DFT results

a shorted capacitor of wurtzite ZnO (0001) between IrAl(110) electrodes, 8 cation planes thick, CsCl-type IrAl strained to fit the film, abrupt single-domain model | PBEsol on r2SCAN+rVV10 geometries (remark: not checked against measurements; the electrode is strained by up to 6.5%; an electrode reconstructed; a band edge is near the Fermi level in r2SCAN+rVV10, so carriers may spill into the film) | through-thickness electric field in the film (positive along P, negative against it) 1.7 MV/cm
a-In–Ga–Zn–O with cation ratio In:Ga:Zn = 1:1:2, O atom (bonded to 1 In, 1 Ga and 1 Zn; 3.06 Å from the defect) at interstitial H (charge -1; as H on metal; nearest metals Zn at 1.7 Å, In at 2.0 Å, In at 2.8 Å, Zn at 3.1 Å and Ga at 3.4 Å) | HSE06 on r2SCAN geometries (remark: such values missed their lab check; a learned potential made the glass; usually not the lowest form at this charge) | ¹⁷O QCC (C_Q) 4.06 MHz
HfSiO4 (I41/amd), N on O's site next to Si on Hf's site, charge +1 | DFT-r2SCAN (remark: such values missed their lab check, which had only other elements) | Hf 4f initial-state CLS (binding-energy scale, perfect-crystal reference) of one atom at a distance of 3.0 Å from the defect centre 0.21 eV | Hf 4f initial-state CLS (binding-energy scale, perfect-crystal reference) of one atom at a distance of 5.6 Å from the defect centre 0.66 eV
Mg3CdTe4 (P-43m), As on Cd's site, an ordered alloy | DFT-HSE06 | FWHM at room temperature of the luminescence from hole capture by a centre of charge 0 0.52 eV
zinc-blende GaAs (F-43m), Hg on Ga's site, charge -1, atom: Ga with 4 As at 2.41 to 2.46 Å, 4.0 Å from the defect | HSE06 ΔSCF on r2SCAN geometries (remark: such values missed their lab check, which had only other elements; one k-point can split like atoms by about 0.3 eV) | Ga 2p core-level shift relative to the perfect crystal -0.29 eV
C2H4 on the (100) surface of rhodium | r2SCAN+rVV10//rev-vdW-DF2 (remark: the same calculation in rev-vdW-DF2 missed its lab check) | E_ads (negative if bound) -1.67 eV | formation energy w.r.t. CH4(g) + H2(g) 0.95 eV
CoI2(ads) on CoSi2(110) with Co/Si termination | optB88-vdW//rev-vdW-DF2 (remark: the same calculation in rev-vdW-DF2 missed its lab check) | E_ads (negative if bound) -3.84 eV | formation energy (reference species: Co(s), HI(g), H2(g)) -2.97 eV
bilayer of GaSe-type GaInSe2 (Se-Ga-In-Se from the bottom) on SnSe2 midway between AbC AccA and AbC BaaB stacking, bottom-up stacking notation, uppercase anions, strained into a commensurate 1×1 cell | rev-vdW-DF2 (remark: not checked against measurements; sensitive to the choice of valence shells) | energy relative to AbC AccA stacking 19.30 meV per unit cell | vdW gap d_vdW (atomic plane to atomic plane) 3.205 Å